ScZr2Bi (space group Cmcm), (001) surface plane, 8.5 Å film by HSE06 (remark: doubtful: it includes the strain energy of another functional's geometry) => surface energy 1.43 J/m2
Ti6CoCu5 (space group Cmm2), (010) surface plane, 12.9 Å film by r2SCAN+rVV10 => surface energy 2.05 J/m2
L12 Pt3In, (311) surface plane, 3.6 Å film by MACE-MPA-0 (machine-learned potential) => surface energy 1.43 J/m2
MnIr2Al4 (space group R-3m), (0001) surface plane, 6.7 Å film by MACE-MPA-0 (machine-learned potential) => surface energy 1.65 J/m2
In3SbTe2 (space group P-3m1), (10-10) surface plane, 11.2 Å film by PBEsol => surface energy 0.50 J/m2
Nb2VAu (space group P4/mmm), (110) surface plane, 11.4 Å film by HISS (remark: doubtful: it includes the strain energy of another functional's geometry) => surface energy 2.11 J/m2
IrNi2 (space group I4/mmm), (001) surface plane, 15.4 Å film by rVV10 (remark: doubtful: it includes the strain energy of another functional's geometry) => surface energy 2.39 J/m2
Fr2HgF2Cl2 (space group I4/mmm), (100) surface plane, 9.9 Å film by HISS (remark: doubtful: it includes the strain energy of another functional's geometry) => surface energy 0.16 J/m2
CaAuAl (space group P-62m), (10-10) surface plane, 6.2 Å film by r2SCAN => surface energy 0.92 J/m2
CoPt2O6 (space group P-31m), (11-20) surface, 10.2 Å film by PET-OMat-S (machine-learned potential) => surface energy 1.34 J/m2
Hf4NiGe4 (space group C2/m), (110) surface plane, 10.4 Å film by HSE06 (remark: doubtful: it includes the strain energy of another functional's geometry) => surface energy 2.21 J/m2
NbRu6Al5 (space group Immm), (001) surface, 6.4 Å film by r2SCAN => surface energy 2.43 J/m2
BaAuZnIn (space group R3m), (11-20) surface plane, 6.8 Å film by optPBE-vdW (remark: doubtful: it includes the strain energy of another functional's geometry) => surface energy 0.60 J/m2
La2O3 (space group R-3c), (0001) surface plane, 7.7 Å film by r2SCAN => surface energy 1.07 J/m2
Ce2Ni2Sn (space group Immm), (010) surface, 8.6 Å film by PET-OMat-S (machine-learned potential) => surface energy 1.02 J/m2
BaPdP (space group I41md), (100) surface plane, 8.7 Å film by HSE12 (remark: doubtful: it includes the strain energy of another functional's geometry) => surface energy 0.74 J/m2
RhNiAl2 (space group Fm-3m), (110) surface, 12.4 Å film by r2SCAN => surface energy 1.66 J/m2
Ba2Mg6Sn3 (space group P-62m), (10-10) surface plane, 15.1 Å film by PBEsol => surface energy 0.59 J/m2
SrMgH4 (space group Cmc21), (010) surface plane, 19.9 Å film by MACE-MPA-0 (machine-learned potential) => surface energy 0.50 J/m2
Mg2Tl (space group P-62m), (10-10) surface plane, 7.0 Å film by LDA (remark: doubtful: it includes the strain energy of another functional's geometry) => surface energy 0.67 J/m2
Fe6Co5Ni (space group P-3m1), (10-10) surface plane, 3.4 Å film by PBEsol+SOC => surface energy 2.77 J/m2
YCuIn (space group P-62m), (10-10) surface plane, 19.3 Å film by r2SCAN+D3(BJ)-ATM => surface energy 1.63 J/m2
RhCo2Pt (space group I-4m2), (100) surface, 7.4 Å film by SevenNet-0 (machine-learned potential) => surface energy 2.19 J/m2
La2PtSi2 (space group C2/m), (010) surface, 8.6 Å film by SevenNet-0 (machine-learned potential) => surface energy 0.92 J/m2
BaMgBiH (space group P3m1), (11-20) surface, 7.2 Å film by PBEsol => surface energy 0.65 J/m2
antifluorite Li2S (space group Fm-3m), (110) surface, 10.1 Å film by r2SCAN => surface energy 0.60 J/m2
Sr6PtBi2 (space group P-62m), (10-10) surface plane, 22.9 Å film by r2SCAN+SOC (remark: doubtful: it includes the strain energy of another functional's geometry) => surface energy 0.43 J/m2
Ba6NO3F2 (space group C2/m), (010) surface, 17.6 Å film by SevenNet-0 (machine-learned potential) => surface energy 0.22 J/m2
ScHfGe4 (space group Amm2), (010) surface, 11.4 Å film by PET-OMat-S (machine-learned potential) => surface energy 1.42 J/m2
ordered NbW0.5Mo0.5 (space group P4/mmm), (110) surface plane, 4.5 Å film by r2SCAN => surface energy 2.86 J/m2
V2MoGe6 (space group C222), (001) surface plane, 6.6 Å film by HSE06 (remark: doubtful: it includes the strain energy of another functional's geometry) => surface energy 1.29 J/m2
CdS (space group R3m), (11-20) surface plane, 8.2 Å film by PBEsol => surface energy 0.40 J/m2